DFT results

formula & symmetry & theory & result \\
\hline
Ba$_{4}$Sr$_{2}$Bi$_{2}$O$_{11}$ (barium strontium bismuth oxide) & P1, #1 & r2SCAN & D$_{calc}$ 6.50 g/cm3; decomposition energy ΔE$_{d}$ (compound minus competing phases) -9 meV per atom; E$_{coh}$ per atom 4.82 eV per atom \\
MnCr$_{2}$O$_{6}$ (manganese chromium oxide) & P4$_{2}$/mnm, #136 & r2SCAN+rVV10 & D$_{calc}$ 5.07 g/cm3; E$_{coh}$ per atom 5.29 eV per atom; total density of states (TDOS) at E$_{F}$ 0.127 per eV per atom \\
RbCaIn$_{2}$P$_{3}$ (rubidium calcium indium phosphide) & P4$_{2}$/mmc, #131 & r2SCAN & D$_{calc}$ 3.52 g/cm3; decomposition energy ΔE$_{d}$ (compound minus competing phases) 147 meV per atom; E$_{coh}$ per atom 3.12 eV per atom \\
BaRhPdAs$_{2}$ (barium rhodium palladium arsenide) & I4/mmm, #139 & r2SCAN & D$_{calc}$ 7.50 g/cm3; E$_{coh}$ per atom 4.35 eV per atom; total density of states (TDOS) at E$_{F}$ 0.472 per eV per atom \\
Ba2ZnN2 & I4/mmm & r2SCAN & D$_{calc}$ 5.43 g/cm3; decomposition energy ΔE$_{d}$ (compound minus competing phases) -68 meV per atom; E$_{coh}$ per atom 3.64 eV per atom \\
RbCu3O2 & C2/c & PBEsol & D$_{calc}$ 4.21 g/cm3 \\
NaLiBeO$_{2}$ (sodium lithium beryllium oxide) & Pbcm, #57 & r2SCAN+rVV10 & D$_{calc}$ 2.24 g/cm3; decomposition energy ΔE$_{d}$ (compound minus competing phases) 64 meV per atom; E$_{coh}$ per atom 4.66 eV per atom \\
Cs$_{2}$BaSrI$_{6}$ (cesium barium strontium iodide) & P2$_{1}$/c, #14 & r2SCAN+rVV10 & D$_{calc}$ 4.29 g/cm3; decomposition energy ΔE$_{d}$ (compound minus competing phases) 25 meV per atom; E$_{coh}$ per atom 3.37 eV per atom \\